Relaxed structures from a DFT study of Bi on Ge's site next to S on Ge's site in Ge (Fd-3m); at the measured lattice

They can include metastable forms, forms that only their symmetry keeps from distorting, and reference structures, such as a clean host or a free molecule. Many lattices were held, and may come from another functional. Learned potentials proposed many of the starting structures, and made any amorphous part.

A supercell with the defect (1 Bi, 214 Ge and 1 S atoms, net moment 1 μB), relaxed in HSE06:
216
Lattice="-16.9712 0.0001 0 -0.0001 16.9732 0 0 0 -16.9735" pbc="T T T"
Ge -16.27 0.703 -16.268
Ge -10.612 0.707 -16.261
Ge -4.945 0.704 -16.265
Ge -13.44 3.533 -16.26
Ge -7.783 3.522 -16.262
Ge -2.122 3.54 -16.262
Ge -4.969 6.349 -16.261
Ge -16.269 6.376 -16.265
Ge -10.592 6.352 -16.258
Ge -13.403 9.179 -16.252
Ge -7.779 9.19 -16.262
Ge -2.189 9.221 -16.294
Ge -10.601 12.024 -16.26
Ge -13.428 14.856 -16.262
Ge -7.784 14.857 -16.264
Ge -2.143 14.857 -16.276
Ge -16.051 12.05 -16.202
Ge -4.987 12.041 -16.246
Ge -0.706 2.123 -14.852
Ge -14.853 4.958 -14.853
Ge -0.746 7.805 -14.878
Ge -0.735 13.382 -14.909
Ge -14.854 16.26 -14.856
Ge -12.028 2.119 -14.849
Ge -6.357 2.118 -14.85
Ge -9.184 4.941 -14.843
Ge -3.533 4.957 -14.85
Ge -11.996 7.768 -14.84
Ge -6.367 7.776 -14.848
Ge -14.737 10.595 -14.761
Ge -9.189 10.606 -14.845
Ge -3.577 10.613 -14.843
Ge -12.014 13.436 -14.846
Ge -6.39 13.444 -14.834
Ge -9.194 16.274 -14.849
Ge -3.534 16.269 -14.843
Ge -16.27 14.807 -13.476
Ge -13.44 0.699 -13.434
Ge -7.775 0.708 -13.434
Ge -2.117 0.706 -13.431
Ge -16.264 3.538 -13.436
Ge -10.611 3.531 -13.433
Ge -4.943 3.534 -13.437
Ge -13.434 6.364 -13.436
Ge -7.777 6.359 -13.431
Ge -2.114 6.368 -13.44
Ge -16.269 9.192 -13.448
Ge -10.592 9.186 -13.424
Ge -4.968 9.189 -13.421
Ge -13.366 12.026 -13.364
Ge -7.789 12.02 -13.421
Ge -2.134 12.001 -13.439
Ge -4.956 14.85 -13.435
Ge -10.604 14.857 -13.434
Ge -14.852 2.121 -12.026
Ge -9.191 2.121 -12.022
Ge -3.528 2.123 -12.021
Ge -12.025 4.948 -12.02
Ge -6.356 4.948 -12.02
Ge -0.708 4.952 -12.024
Ge -14.853 7.781 -12.03
Ge -9.184 7.771 -12.013
Ge -3.533 7.777 -12.029
Ge -11.976 10.597 -11.979
Ge -6.377 10.606 -12.009
Ge -0.702 10.604 -12.025
Ge -14.846 13.434 -12.02
Ge -9.197 13.44 -12.015
Ge -3.535 13.435 -12.031
Ge -0.703 16.246 -12.041
Ge -12.022 16.266 -12.02
Ge -6.361 16.269 -12.021
Ge -16.266 0.702 -10.616
Ge -10.607 0.706 -10.607
Ge -4.949 0.71 -10.609
Ge -13.441 3.532 -10.605
Ge -7.778 3.535 -10.607
Ge -2.117 3.537 -10.609
Ge -16.264 6.364 -10.61
Ge -10.611 6.361 -10.603
Ge -4.943 6.365 -10.606
Ge -13.44 9.188 -10.606
Ge -7.783 9.189 -10.594
Ge -2.122 9.189 -10.612
Ge -16.266 12.02 -10.608
Ge -10.589 12.026 -10.583
Ge -4.95 12.018 -10.612
Ge -2.123 14.847 -10.613
Ge -13.442 14.856 -10.607
Ge -7.779 14.853 -10.608
Ge -12.019 2.123 -9.196
Ge -6.362 2.123 -9.195
Ge -0.706 2.127 -9.199
Ge -9.19 4.95 -9.194
Ge -3.528 4.948 -9.195
Ge -14.852 4.954 -9.193
Ge -12.028 7.776 -9.191
Ge -6.357 7.777 -9.19
Ge -0.706 7.779 -9.195
Ge -14.85 10.608 -9.194
Ge -9.19 10.606 -9.181
Ge -3.532 10.607 -9.198
Ge -12.025 13.439 -9.197
Ge -6.361 13.438 -9.201
Ge -0.707 13.439 -9.197
Ge -14.85 16.274 -9.197
Ge -9.191 16.268 -9.195
Ge -3.532 16.27 -9.201
Ge -13.438 0.71 -7.782
Ge -7.779 0.709 -7.781
Ge -2.121 0.713 -7.785
Ge -16.266 3.544 -7.774
Ge -10.607 3.535 -7.779
Ge -4.949 3.537 -7.782
Ge -13.44 6.362 -7.772
Ge -7.775 6.362 -7.78
Ge -2.117 6.359 -7.778
Ge -16.27 9.196 -7.775
Ge -10.612 9.189 -7.779
Ge -4.945 9.193 -7.777
Ge -13.433 12.02 -7.783
Ge -7.776 12.024 -7.784
Ge -2.123 12.023 -7.782
Ge -16.266 14.857 -7.785
Ge -10.612 14.854 -7.785
Ge -4.951 14.855 -7.787
Ge -14.85 2.125 -6.373
Ge -9.191 2.124 -6.367
Ge -3.532 2.129 -6.369
Ge -12.022 4.948 -6.365
Ge -6.361 4.949 -6.368
Ge -14.854 7.784 -6.359
Ge -9.194 7.776 -6.373
Ge -3.534 7.771 -6.368
Ge -12.014 10.611 -6.368
Ge -6.371 10.606 -6.374
Ge -0.71 10.613 -6.362
Ge -14.842 13.445 -6.377
Ge -9.191 13.44 -6.374
Ge -3.538 13.44 -6.374
Ge -12.02 16.272 -6.371
Ge -6.361 16.271 -6.37
Ge -0.707 16.274 -6.372
Ge -0.703 4.969 -6.344
Ge -16.266 0.712 -4.956
Ge -10.613 0.712 -4.952
Ge -4.951 0.715 -4.954
Ge -13.442 3.535 -4.955
Ge -7.778 3.536 -4.952
Ge -10.604 6.361 -4.956
Ge -13.428 9.19 -4.954
Ge -7.784 9.191 -4.956
Ge -2.143 9.204 -4.956
Ge -10.599 12.022 -4.956
Ge -4.984 12.042 -4.976
Ge -16.274 12.052 -4.967
Ge -13.434 14.857 -4.956
Ge -7.787 14.86 -4.958
Ge -2.135 14.869 -4.968
Ge -2.123 3.541 -4.946
Ge -16.27 6.404 -4.906
Ge -4.956 6.363 -4.949
Ge -3.622 10.59 -3.595
Ge -14.809 10.671 -3.573
Ge -11.999 13.453 -3.552
Ge -0.721 13.47 -3.569
Ge -12.025 2.125 -3.538
Ge -6.361 2.129 -3.537
Ge -0.707 2.125 -3.538
Ge -14.846 4.948 -3.533
Ge -9.197 4.943 -3.538
Ge -3.535 4.959 -3.534
Ge -12.014 7.774 -3.535
Ge -6.39 7.762 -3.544
Ge -0.735 7.837 -3.482
Ge -9.191 10.607 -3.541
Ge -6.384 13.444 -3.542
Ge -14.842 16.278 -3.544
Ge -9.191 16.275 -3.539
Ge -3.538 16.275 -3.539
Ge -16.274 14.868 -2.15
Ge -13.433 0.711 -2.119
Ge -7.776 0.712 -2.122
Ge -2.123 0.71 -2.121
Ge -16.266 3.535 -2.119
Ge -10.589 3.511 -2.125
Ge -4.949 3.539 -2.117
Ge -13.366 6.291 -2.125
Ge -7.789 6.35 -2.119
Ge -2.134 6.367 -2.1
Ge -16.05 9.128 -2.149
Ge -10.601 9.188 -2.123
Ge -4.986 9.175 -2.14
Ge -13.386 12.032 -2.131
Ge -7.786 12.02 -2.119
Ge -10.599 14.857 -2.121
Ge -4.984 14.877 -2.141
Bi -1.94 11.749 -1.848
Ge -14.809 13.474 -0.77
Ge -14.85 2.122 -0.706
Ge -9.189 2.109 -0.705
Ge -3.532 2.126 -0.706
Ge -11.975 4.907 -0.696
Ge -6.377 4.936 -0.705
Ge -0.702 4.953 -0.703
Ge -14.737 7.689 -0.694
Ge -9.189 7.773 -0.705
Ge -3.577 7.771 -0.712
Ge -12.005 10.602 -0.7
Ge -6.368 10.609 -0.708
Ge -9.191 13.442 -0.706
Ge -3.623 13.496 -0.689
Ge -12.014 16.269 -0.71
Ge -6.371 16.275 -0.705
Ge -0.71 16.263 -0.711
S -16.762 10.06 -0.16
